Task: estimate the HSE06 on r2SCAN geometries result for an O atom (neighbours Ga at 1.82 Å (which has 4 O), Ga at 1.87 Å (3 O), In at 2.24 Å (6 O); 3.09 Å from the defect) at an O vacancy (charge +1; the missing O was bonded to 2 Ga and 1 Zn; nearest metals Zn at 1.8 Å, Ga at 1.8 Å, Ga at 2.8 Å, Ga at 3.7 Å and In at 3.9 Å) in amorphous InGaZnO4 of low density (5.24 g/cm³) (remark: a learned potential made the glass; this form is never the stable one in HSE06).
Answer: l = 0 component of the spin population in the atom's PAW augmentation sphere 0.006 electrons and p contribution to the atom's net spin in its projector augmented-wave (PAW) sphere 0.054 electrons